According to PBEsol, diffusion of the Sc vacancy along the coincidence interface of Al3Sc(111) with Ti-terminated TiN(111) (matched at 1:4 surface cells, rotated by 0°, TiN strained by -3.4% and -3.4%) (remark: the same calculation in r2SCAN missed its lab check; an idealized interface) has a migration barrier (along [10-1]) of 2.24 eV, a migration barrier (along [-12-1]) of 2.24 eV, a migration barrier in the easiest direction minus the bulk's of -1.28 eV and a migration barrier in the easiest direction minus the bulk's, plus the segregation energy of -1.20 eV.
According to r2SCAN, Zn migration by the vacancy mechanism in RuAl (Pm-3m) (on Ru's site, paired with a vacancy of Ru) (remark: not checked against measurements; an upper bound; activation energies built on it missed their lab check) has a migration barrier (in all three dimensions) of 2.40 eV and a top of the highest hop in which the guest moves (above the lowest guest-vacancy pair) of 1.93 eV.
At the r2SCAN level, N(i) diffusion in hexagonal lanthanum oxide (P-3m1) (path: the lowest for long-range travel within one plane, charge -3) (remark: not checked against measurements) shows a migration barrier of 1.21 eV, a migration volume (positive if pressure raises the barrier) of 20.3 Å³, a slope of the migration barrier with tensile biaxial strain in the (001) plane of 85 meV/%, a slope of the migration barrier with tensile strain under uniaxial stress along [100] (minimum over orientations) of -40 meV/% and a slope of the migration barrier with tensile strain under uniaxial stress along [100] (maximum over orientations) of 64 meV/%.
According to RPBE on r2SCAN geometries, W diffusing by the vacancy mechanism in zirconium nitride (Fm-3m) (on Zr's site, paired with a vacancy of Zr) (remark: not checked against measurements; activation energies built on it missed their lab check) has a migration barrier (in all three dimensions) of 3.66 eV and a top of the highest hop in which the guest moves (above the lowest guest-vacancy pair) of 3.66 eV.
According to PBEsol, the zirconium vacancy on the zirconium-terminated (110) face of Zr2Si in the CuAl2 structure (ideal cut, lowest-energy termination) (remark: the same calculation in r2SCAN missed its lab check on pure metals' adatoms; this ideal face wouldn't be stable in equilibrium) has a migration barrier (along [001]) of 2.28 eV, an activation energy of diffusion, formation plus migration (along [001], stoichiometric crystal at 300 °C) of 3.09 eV, a migration barrier (across [001]) of 3.09 eV and an activation energy of diffusion, formation plus migration (across [001], stoichiometric crystal at 300 °C) of 3.91 eV.
At the RPBE on r2SCAN geometries level, Ti diffusing by the vacancy mechanism in hafnium nitride (Fm-3m) (on Hf's site, paired with a vacancy of Hf) (remark: not checked against measurements; activation energies built on it missed their lab check) shows a migration barrier (in all three dimensions) of 3.85 eV and a top of the highest hop in which the guest moves (above the lowest guest-vacancy pair) of 3.39 eV.
According to r2SCAN, Co diffusing by the vacancy mechanism in niobium (Im-3m) (on Nb's site, paired with a vacancy of Nb) (remark: not checked against measurements) has a migration barrier (in all three dimensions) of 1.48 eV, a top of the highest hop in which the guest moves (above the lowest guest-vacancy pair) of 1.48 eV and a solute-vacancy binding energy (positive if they attract) of 0.32 eV.
At the RPBE on r2SCAN geometries level, Mg migration by the interstitial mechanism in WSi2 (I4/mmm) (remark: not checked against measurements) shows a migration barrier (within the (001) plane) of 2.36 eV and a upper bound on the migration barrier (in all three dimensions) of 3.67 eV.
According to HSE06, diffusion of the O self-interstitial along the (-111) twin boundary in monoclinic ZrO2 (charge -2) (remark: not checked against measurements; no finite-size charge correction; the two grains differ in potential) has a migration barrier (along [101]) of 1.41 eV, a migration barrier (in the plane, perpendicular to [101]) of 1.41 eV and a migration barrier in the easiest direction minus the bulk's of 1.19 eV.
According to rev-vdW-DF2, diffusion of the Al vacancy along the coincidence interface of NiAl(110) with two sheets of graphene (matched at 9:20 surface cells, rotated by 30°, graphene strained by 0.8% and -1.2%) (remark: the same calculation in r2SCAN missed its lab check; an idealized interface) has a migration barrier (along [001]) of 1.24 eV, a migration barrier (along [1-10]) of 1.42 eV, a migration barrier in the easiest direction minus the bulk's of -0.43 eV and a migration barrier in the easiest direction minus the bulk's, plus the segregation energy of -0.27 eV.
According to r2SCAN, He migration by the interstitial mechanism in rock-salt TiC (Fm-3m) (path: the lowest for long-range travel) (remark: not checked against measurements) has a migration barrier of 0.42 eV, a migration volume (positive if pressure raises the barrier) of 1.2 Å³, a slope of the migration barrier with tensile biaxial strain in the (001) plane (minimum over orientations) of -169 meV/%, a slope of the migration barrier with tensile biaxial strain in the (001) plane (maximum over orientations) of 39 meV/%, a slope of the migration barrier with tensile strain under uniaxial stress along [100] (minimum over orientations) of -68 meV/% and a slope of the migration barrier with tensile strain under uniaxial stress along [100] (maximum over orientations) of 99 meV/%.
At the PBEsol level, the Si adatom on Si-terminated CrB-type YSi(110) (ideal cut, lowest-energy termination) (remark: the same calculation in r2SCAN missed its lab check on pure metals' adatoms; uses lower magnetic states in which it wasn't relaxed; this ideal face wouldn't be stable in equilibrium) shows a migration barrier (along [001]) of 1.16 eV, an activation energy of diffusion, formation plus migration (along [001], stoichiometric crystal at 300 °C) of 1.49 eV, a migration barrier (across [001]) of 1.48 eV and an activation energy of diffusion, formation plus migration (across [001], stoichiometric crystal at 300 °C) of 1.81 eV.
According to PBEsol, Al on Nb's site paired with one Nb vacancy in niobium trialuminide (I4/mmm) (D022 structure) (remark: the same calculation in r2SCAN missed its lab check on diffusion in compounds) has a migration barrier (in the basal plane) of 4.53 eV, an activation energy of diffusion, formation plus migration (in the basal plane, stoichiometric crystal at 300 °C) of 8.79 eV, a migration barrier counted from the lowest metastable state on its path (in the basal plane) of 4.38 eV, a migration barrier (along c) of 5.52 eV, an activation energy of diffusion, formation plus migration (along c, stoichiometric crystal at 300 °C) of 9.77 eV and a migration barrier counted from the lowest metastable state on its path (along c) of 5.24 eV.
According to RPBE, the Zr vacancy on Al/Zr-terminated CrB-type ZrAl(111) (ideal cut, lowest-energy termination) (remark: the same calculation in r2SCAN missed its lab check on pure metals' adatoms; its lowest form is Al vacancy plus Al on Zr's site; uses lower magnetic states in which it wasn't relaxed) has a migration barrier (along [10-1]) of 1.59 eV, an activation energy of diffusion, formation plus migration (along [10-1], stoichiometric crystal at 300 °C) of 2.37 eV and a migration barrier counted from the lowest metastable state on its path (along [10-1]) of 1.34 eV.
According to RPBE, N(i) diffusion in face-centered cubic iridium (path: the lowest for long-range travel) has a migration barrier of 2.03 eV.
According to r2SCAN, diffusion of the Al(Si)-V(Si) complex in 4H-silicon carbide (path: the lowest for long-range travel within one plane, charge -1) (remark: the pair may not be bound; not checked against measurements) has a migration barrier of 4.68 eV.
According to r2SCAN, V(Ti) migration in α-titanium (P63/mmc) (path: a nearest-neighbour hop in the basal plane) (remark: a loosely converged saddle) has a migration barrier of 0.53 eV.
At the r2SCAN level, Mo diffusing by the vacancy mechanism in tantalum hemicarbide (P-3m1) (on Ta's site, paired with a vacancy of Ta) (remark: not checked against measurements; activation energies built on it missed their lab check) shows a migration barrier (within the (001) plane) of 3.21 eV, a upper bound on the migration barrier (in all three dimensions) of 6.01 eV and a top of the highest hop in which the guest moves (above the lowest guest-vacancy pair) of 3.21 eV.
At the r2SCAN level, Sn(i) diffusion in β-silicon nitride (path: the lowest for long-range travel along one line, charge 0) (remark: not checked against measurements) shows a migration barrier of 0.07 eV, a migration volume (positive if pressure raises the barrier) of -0.4 Å³, a slope of the migration barrier with tensile biaxial strain in the (001) plane of -9 meV/% and a slope of the migration barrier with tensile strain under uniaxial stress along [100] of -3 meV/%.
At the RPBE on r2SCAN geometries level, Ni(i) diffusion in AlTiN2 (I41/amd) (an ordered alloy) (remark: not checked against measurements) shows a migration barrier (along [100]) of 1.18 eV, a migration barrier (in all three dimensions) of 1.26 eV and a solution energy at the highest saddle (against bulk Ni) of 6.98 eV.
At the RPBE level, diffusion of the Ni self-interstitial along the Σ9 (221)[1-10] symmetric tilt grain boundary in CsCl-type NiAl (remark: not checked against measurements; a path might leave an antisite behind) shows a migration barrier (along [1-10]) of 1.47 eV.
At the r2SCAN level, the Al adatom on Al-terminated θ-CuAl2(110) (top atoms shifted to the lowest form found in the cut's own cell) (remark: this method missed its lab check on pure metals' adatoms) shows a migration barrier (along [1-11]) of 0.66 eV, an activation energy of diffusion, formation plus migration (along [1-11], stoichiometric crystal at 300 °C) of 1.08 eV, a migration barrier (across [1-11]) of 0.44 eV and an activation energy of diffusion, formation plus migration (across [1-11], stoichiometric crystal at 300 °C) of 0.87 eV.
According to RPBE, Ge migration by the vacancy mechanism in θ-TaN (P-6m2) (path: the lowest for long-range travel within one plane, on Ta's site, paired with a vacancy of Ta) (remark: not checked against measurements) has a migration barrier of 2.69 eV.
According to r2SCAN, the Si vacancy on the Nb/Si-terminated (11-20) surface of C40 NbSi2 (ideal cut, lowest-energy termination) (remark: this method missed its lab check on pure metals' adatoms; its lowest form is Si vacancy plus Si on Nb's site plus Nb on Si's site; a lower path may exist; this ideal face wouldn't be stable in equilibrium) has a migration barrier (across [001]) of 1.55 eV, an activation energy of diffusion, formation plus migration (across [001], stoichiometric crystal at 300 °C) of 2.73 eV and a migration barrier counted from the lowest metastable state on its path (across [001]) of 1.22 eV.